Simulation summary

r²SCAN run on ZrTe2 (P-3m1), neutral O interstitial, 27-atom cell, Te-rich (remark: doubtful: it includes the strain energy of another functional's geometry) finished: formation energy E_f = -1.95 eV
MACE-MPA-0 (machine-learned potential) run on alpha-cristobalite SiO2 (P41212), neutral O interstitial, 24-atom cell, O-rich finished: formation energy E_f = 1.78 eV